Calculated properties

HSE06 ΔSCF on r²SCAN geometries predicts that the nearest metal to an H on metal at an O vacancy holding one H (charge +1) in In-Ga-Zn oxide (amorphous, 5:1:3 metal atomic ratio) (remark: not checked against measurements; a learned potential made the glass; some sites aren't minima in HSE06; some sites include a lasting rearrangement of the glass) has an In 3d ΔBE spread (1σ over the 6 selected sites that are In) of 0.33 eV.
LAK ΔSCF on r²SCAN geometries gives the metal atom (of those within 4 Å) whose 1s level changes most at an O vacancy (charge +2) in a-InGaZnO4 obtained at a quenching rate of 3 K ps⁻¹ (remark: not checked against measurements; a learned potential made the glass; some sites include a lasting rearrangement of the glass) an In 3d ΔBE spread (1σ over the 11 selected sites that are In) of 0.28 eV and a Zn 2p ΔBE spread (1σ over the 11 selected sites that are Zn) of 0.28 eV.
r²SCAN ΔSCF predicts that the nearest metal to an H on metal at interstitial H (charge -1) in amorphous In-Ga-Zn oxide (In:Ga:Zn = 4:1:1) (remark: not checked against measurements; a learned potential made the glass; some sites aren't minima in HSE06; some sites include a lasting rearrangement of the glass; most sites probably have a lower form) has an In 3d ΔBE spread (1σ over the 11 selected sites that are In) of 0.18 eV.
HSE06 ΔSCF on r²SCAN geometries gives the nearest metal to an H on metal at an O vacancy holding two H (charge +2) in In-Ga-Zn oxide (amorphous, 4:2:3 metal atomic ratio) (remark: not checked against measurements; a learned potential made the glass) an In 3d ΔBE spread (1σ over the 4 selected sites that are In) of 0.26 eV.
LAK ΔSCF on r²SCAN geometries predicts that the nearest metal to an H on metal at an O vacancy holding one H (charge +1) in In-Ga-Zn oxide (amorphous, 3:2:1 metal atomic ratio) (remark: not checked against measurements; a learned potential made the glass; some sites include a lasting rearrangement of the glass) has an In 3d ΔBE spread (1σ over the 5 selected sites that are In) of 0.36 eV.